Task: estimate the r²SCAN ΔSCF on r²SCAN+rVV10 geometries result for a surface Ga atom (bonded to 4 O, and to F of the adsorbate; 2.2 Å below the adsorbate-free surface's top heavy atom) beside intact adsorbed SiF4 on bare amorphous InGaZnO4 (coverage 0.86 per nm²) (remark: its lab check passed, but had no case like this; one small patch, and a learned potential made the glass).
Answer: Ga 2p3/2 core-level shift with respect to the substrate line 0.81 eV, initial-state term of ΔEB(Ga 2p3/2) relative to the substrate line 0.41 eV and final-state (screening) contribution to the Ga 2p3/2 binding energy shift from the substrate line 0.40 eV